{"compound": "Zr6N5", "space_group": "C2/m, no. 12", "method": "DFT-r2SCAN", "ρ [g/cc]": 7.08, "decomposition energy (negative if stable) [meV per atom]": 6, "E_coh [eV atom⁻¹]": 7.07, "density of states at the Fermi level [per eV per atom]": 0.40}
{"compound": "Tl2ReTcS4", "space_group": "P1, no. 1", "method": "r²SCAN+rVV10", "ρ [g/cc]": 7.27, "decomposition energy (negative if stable) [meV per atom]": 9, "E_coh [eV atom⁻¹]": 4.56}
{"compound": "Tl2BaSnTe4", "space_group": "P-42_1c, no. 114", "method": "r²SCAN+rVV10", "ρ [g/cc]": 6.90, "E_coh [eV atom⁻¹]": 3.32}
{"compound": "ZnGaON", "space_group": "P3m1, no. 156", "method": "DFT-r2SCAN", "ρ [g/cc]": 5.91, "decomposition energy (negative if stable) [meV per atom]": -9, "E_coh [eV atom⁻¹]": 4.11}
{"compound": "Be4As2Te", "space_group": "I-4m2", "method": "DFT-r2SCAN", "ρ [g/cc]": 4.40, "decomposition energy (negative if stable) [meV per atom]": 37, "E_coh [eV atom⁻¹]": 3.54}
{"compound": "BaCu3Sn4O12", "space_group": "Im-3", "method": "r²SCAN+U", "ρ [g/cc]": 7.11, "decomposition energy (negative if stable) [meV per atom]": 38}
{"compound": "Sc2ZrNb2Sn2H8", "space_group": "P4/mmm", "method": "DFT-r2SCAN", "ρ [g/cc]": 5.77, "decomposition energy (negative if stable) [meV per atom]": 55, "E_coh [eV atom⁻¹]": 3.91, "density of states at the Fermi level [per eV per atom]": 0.27}
{"compound": "LaY2Al9", "space_group": "R-3m", "method": "DFT-r2SCAN", "ρ [g/cc]": 3.89, "decomposition energy (negative if stable) [meV per atom]": 28, "E_coh [eV atom⁻¹]": 4.16, "density of states at the Fermi level [per eV per atom]": 0.44}
{"compound": "Be6BC2", "space_group": "Immm", "method": "DFT-r2SCAN", "ρ [g/cc]": 2.31, "decomposition energy (negative if stable) [meV per atom]": 79, "E_coh [eV atom⁻¹]": 5.04, "density of states at the Fermi level [per eV per atom]": 0.11}
{"compound": "LaNpO4", "space_group": "R-3m, no. 166", "method": "r²SCAN+U", "ρ [g/cc]": 8.75, "decomposition energy (negative if stable) [meV per atom]": -25}
{"compound": "Na6PdGe2S8", "space_group": "P-1, no. 2", "method": "rev-vdW-DF2", "ρ [g/cc]": 2.79, "decomposition energy (negative if stable) [meV per atom]": 32}
{"compound": "Ti3Sn7O20", "space_group": "Cmmm, no. 65", "method": "DFT-r2SCAN", "ρ [g/cc]": 6.18, "decomposition energy (negative if stable) [meV per atom]": 30, "E_coh [eV atom⁻¹]": 5.40}
{"compound": "Sr3ThTl2Pb6", "space_group": "P-3m1, no. 164", "method": "r²SCAN+rVV10", "ρ [g/cc]": 9.06, "E_coh [eV atom⁻¹]": 3.38, "density of states at the Fermi level [per eV per atom]": 0.066}
{"compound": "Mg2TaVO6", "space_group": "R3, no. 146", "method": "r²SCAN+U", "ρ [g/cc]": 5.87, "decomposition energy (negative if stable) [meV per atom]": 25}
{"compound": "GaNbO4", "space_group": "C2/m", "method": "DFT-r2SCAN", "ρ [g/cc]": 5.04, "decomposition energy (negative if stable) [meV per atom]": -11, "E_coh [eV atom⁻¹]": 6.00}
{"compound": "Pd2Au3", "space_group": "C2/m", "method": "DFT-PBEsol", "ρ [g/cc]": 16.73, "decomposition energy (negative if stable) [meV per atom]": -3, "density of states at the Fermi level [per eV per atom]": 0.33}